monoclinic Zr₂Ta₂MoC₅ (Cm, no. 8), B substitutional on C (B_C) (next to 6 Ta), 1 in 15 / r2SCAN / density of states within about 0.4 eV of the Fermi level 0.288 states/eV per atom
orthorhombic CaMg₄Rh (Pmma, no. 51) / rMS-RPBEl / density of states within about 0.4 eV of the Fermi level 0.522 states/eV per atom